Computed values

At the DFT-PBEsol level, TiNb2Mo3 [Cmmm] shows a volume of 16.0 Å³ per atom.

According to DFT-r2SCAN, Cd₄Se₃Te [Cmmm] has a volume of 24.3 Å³ per atom.

According to BEEF-vdW, Pt₃KCsSe₄ [Fmm2] has a volume of 30.1 Å³ per atom.

At the r2SCAN+D3(BJ)-ATM level, SnInAlSrO₆ [R3] shows a volume of 12.1 Å³ per atom.